First-principles data

formula, space group, method, result
Ge1 Ru3 Sc3 Si2, "P-62m, no. 189", r²SCAN, field gradient Vzz (Si) 2.05 ×10²¹ V/m²; field gradient's asymmetry (Si) 0.00
Ag2 Eu1 Ge1 Se4, "I222, no. 23", r2SCAN+rVV10, field gradient Vzz (Ag) -10.4 ×10²¹ V/m²; field gradient's asymmetry (Ag) 1; field gradient Vzz (Eu) -5.70 ×10²¹ V/m²; field gradient's asymmetry (Eu) 0.08; quadrupole coupling size (Eu) 124 MHz; highest NQR line (Eu) 37.3 MHz
Fe4 Ga9 Y11, "Cmmm, no. 65", r²SCAN, field gradient Vzz (Fe) 2.28 ×10²¹ V/m²; field gradient's asymmetry (Fe) 0.34
B1 Cu2 Fe1 O5, "P21/c, no. 14", r2SCAN+U, field gradient Vzz (Fe) -3.57 ×10²¹ V/m²; field gradient's asymmetry (Fe) 0.76; field gradient Vzz (B) 2.59 ×10²¹ V/m²; field gradient's asymmetry (B) 0.05; quadrupole coupling size (B) 2.54 MHz; highest NQR line (B) 1.27 MHz
Li1 N3, "C2/m, no. 12", r²SCAN, field gradient Vzz (Li) 0.04 ×10²¹ V/m²; field gradient's asymmetry (Li) 0.53; quadrupole coupling size (Li) 0.039 MHz; highest NQR line (Li) 0.020 MHz
K2 S3 Ti1, "C2/c, no. 15", r2SCAN+rVV10, field gradient Vzz (K) 1.66 ×10²¹ V/m²; field gradient's asymmetry (K) 0.73; quadrupole coupling size (K) 2.42 MHz; highest NQR line (K) 1.31 MHz; field gradient Vzz (Ti) -1.21 ×10²¹ V/m²; field gradient's asymmetry (Ti) 0.14
CuCoPdO4, Imma, r2SCAN+U, field gradient Vzz (Cu) -0.60 ×10²¹ V/m²; field gradient's asymmetry (Cu) 0.17; quadrupole coupling size (Cu) 3.21 MHz; highest NQR line (Cu) 1.61 MHz; field gradient Vzz (Co) 1.70 ×10²¹ V/m²; field gradient's asymmetry (Co) 0.17
Ba1 Pd3 Sb1, "Imma, no. 74", r²SCAN, field gradient Vzz (Ba) 5.29 ×10²¹ V/m²; field gradient's asymmetry (Ba) 0.38; quadrupole coupling size (Ba) 30.2 MHz; highest NQR line (Ba) 15.5 MHz; field gradient Vzz (Sb) 10.8 ×10²¹ V/m²; field gradient's asymmetry (Sb) 0.23
Al3 La3 Mn1 Si2, "P-62m, no. 189", r²SCAN, field gradient Vzz (Si) -4.64 ×10²¹ V/m²; field gradient's asymmetry (Si) 0.00
ZrFe4Ga8, I4/mmm, r²SCAN, field gradient Vzz (Zr) 2.30 ×10²¹ V/m²; field gradient's asymmetry (Zr) 0.55; quadrupole coupling size (Zr) 9.78 MHz; highest NQR line (Zr) 2.78 MHz; field gradient Vzz (Fe) -2.31 ×10²¹ V/m²; field gradient's asymmetry (Fe) 0.98
Hf1 Nb2 Zn6, "R-3m, no. 166", r²SCAN, field gradient Vzz (Hf) -40.8 ×10²¹ V/m²; field gradient's asymmetry (Hf) 0.00; quadrupole coupling size (Hf) 3327 MHz; highest NQR line (Hf) 713 MHz; field gradient Vzz (Nb) -18.8 ×10²¹ V/m²; field gradient's asymmetry (Nb) 0.00
Br1 Cl2 Rh1, "C2/m, no. 12", r2SCAN+rVV10, field gradient Vzz (Cl) -20.7 ×10²¹ V/m²; field gradient's asymmetry (Cl) 0.33; quadrupole coupling size (Cl) 41.0 MHz; highest NQR line (Cl) 20.9 MHz
Cu3 Si1, "Imm2, no. 44", r²SCAN, field gradient Vzz (Si) 1.98 ×10²¹ V/m²; field gradient's asymmetry (Si) 0.97
Br8 Cd1 Rb3 Tl3, "R-3m, no. 166", r2SCAN+rVV10, field gradient Vzz (Cd) -0.27 ×10²¹ V/m²; field gradient's asymmetry (Cd) 0.00
Ag1 Cu1 Pd2 Sc4, "R-3m, no. 166", r²SCAN, field gradient Vzz (Pd) -0.11 ×10²¹ V/m²; field gradient's asymmetry (Pd) 0.00; quadrupole coupling size (Pd) 1.68 MHz; highest NQR line (Pd) 0.504 MHz; field gradient Vzz (Cu) 0.66 ×10²¹ V/m²; field gradient's asymmetry (Cu) 0.00
Ag8 Sc2 Zn1, "C2/m, no. 12", r²SCAN, field gradient Vzz (Sc) 0.39 ×10²¹ V/m²; field gradient's asymmetry (Sc) 0.41; quadrupole coupling size (Sc) 2.08 MHz; highest NQR line (Sc) 0.438 MHz; field gradient Vzz (Zn) -2.58 ×10²¹ V/m²; field gradient's asymmetry (Zn) 0.44
LaNiPdSbAs, P4/nmm, r²SCAN, field gradient Vzz (La) -3.29 ×10²¹ V/m²; field gradient's asymmetry (La) 0.00; quadrupole coupling size (La) 16.4 MHz; highest NQR line (La) 3.51 MHz; field gradient Vzz (Ni) -0.52 ×10²¹ V/m²; field gradient's asymmetry (Ni) 0.00
Al1 Cu1 Hf1 Pd1, "P-6m2, no. 187", r²SCAN, field gradient Vzz (Pd) -4.61 ×10²¹ V/m²; field gradient's asymmetry (Pd) 0.00; quadrupole coupling size (Pd) 73.6 MHz; highest NQR line (Pd) 22.1 MHz; field gradient Vzz (Cu) 0.58 ×10²¹ V/m²; field gradient's asymmetry (Cu) 0.00
Bi1 Rh1 Sb1, "P21/c, no. 14", r²SCAN, field gradient Vzz (Rh) 3.71 ×10²¹ V/m²; field gradient's asymmetry (Rh) 0.84; field gradient Vzz (Bi) -27.1 ×10²¹ V/m²; field gradient's asymmetry (Bi) 0.52; quadrupole coupling size (Bi) 276 MHz; highest NQR line (Bi) 45.0 MHz
Ta2Nb9, C2/m, r²SCAN, field gradient Vzz (Ta) 1.54 ×10²¹ V/m²; field gradient's asymmetry (Ta) 0.72; quadrupole coupling size (Ta) 118 MHz; highest NQR line (Ta) 23.8 MHz
scolecite (CaAl2Si3O10·3H2O), -, r²SCAN, field gradient Vzz (Ca) 1.55 ×10²¹ V/m²; field gradient's asymmetry (Ca) 0.96; quadrupole coupling size (Ca) 1.53 MHz; highest NQR line (Ca) 0.296 MHz
Cl1 O4 Re1 Sr1, "C2/m, no. 12", r²SCAN, field gradient Vzz (Sr) -2.85 ×10²¹ V/m²; field gradient's asymmetry (Sr) 0.34; quadrupole coupling size (Sr) 21.0 MHz; highest NQR line (Sr) 3.47 MHz; field gradient Vzz (Re) -6.26 ×10²¹ V/m²; field gradient's asymmetry (Re) 0.68
ordered Sr0.5Ca0.5Ga2, "Imm2, no. 44", r²SCAN, field gradient Vzz (Sr) 3.40 ×10²¹ V/m²; field gradient's asymmetry (Sr) 0.13; quadrupole coupling size (Sr) 25.1 MHz; highest NQR line (Sr) 4.18 MHz; field gradient Vzz (Ca) 0.80 ×10²¹ V/m²; field gradient's asymmetry (Ca) 0.15
Hf1 S1 Si1, "P4/nmm, no. 129", r²SCAN, field gradient Vzz (Hf) -2.37 ×10²¹ V/m²; field gradient's asymmetry (Hf) 0.00; quadrupole coupling size (Hf) 193 MHz; highest NQR line (Hf) 41.5 MHz; field gradient Vzz (Si) -4.52 ×10²¹ V/m²; field gradient's asymmetry (Si) 0.00
Ni4CuZn3, R-3m, r²SCAN, field gradient Vzz (Cu) -0.35 ×10²¹ V/m²; field gradient's asymmetry (Cu) 0.00; quadrupole coupling size (Cu) 1.88 MHz; highest NQR line (Cu) 0.941 MHz
B1 Cr1 Fe1, "C2/m, no. 12", r²SCAN, field gradient Vzz (B) 0.08 ×10²¹ V/m²; field gradient's asymmetry (B) 0.59; quadrupole coupling size (B) 0.080 MHz; highest NQR line (B) 0.042 MHz
C3 Hf2 P3 Zr4, "C2/c, no. 15", r²SCAN, field gradient Vzz (Hf) -4.12 ×10²¹ V/m²; field gradient's asymmetry (Hf) 0.26; quadrupole coupling size (Hf) 335 MHz; highest NQR line (Hf) 71.4 MHz
Fr1 Np1 S2, "P63/mmc, no. 194", r2SCAN+rVV10, field gradient Vzz (Fr) -41.1 ×10²¹ V/m²; field gradient's asymmetry (Fr) 0.00; field gradient Vzz (S) 0.75 ×10²¹ V/m²; field gradient's asymmetry (S) 0.09; quadrupole coupling size (S) 1.26 MHz; highest NQR line (S) 0.632 MHz
Cu2 Si1, "I41/amd, no. 141", r²SCAN, field gradient Vzz (Si) -0.32 ×10²¹ V/m²; field gradient's asymmetry (Si) 0.74
F6 Ni1 Rb2 Zn1, "Fm-3m, no. 225", r2SCAN+U, field gradient Vzz (F) 10.8 ×10²¹ V/m²; field gradient's asymmetry (F) 0.00
C1 Co2 P1 Y1, "Cmcm, no. 63", r²SCAN, field gradient Vzz (C) -2.38 ×10²¹ V/m²; field gradient's asymmetry (C) 0.68; field gradient Vzz (P) -0.39 ×10²¹ V/m²; field gradient's asymmetry (P) 0.58
B4 Co4 Lu1, "P42/nmc, no. 137", r²SCAN, field gradient Vzz (Lu) -10.2 ×10²¹ V/m²; field gradient's asymmetry (Lu) 0.00; quadrupole coupling size (Lu) 865 MHz; highest NQR line (Lu) 185 MHz; field gradient Vzz (Co) -1.90 ×10²¹ V/m²; field gradient's asymmetry (Co) 0.29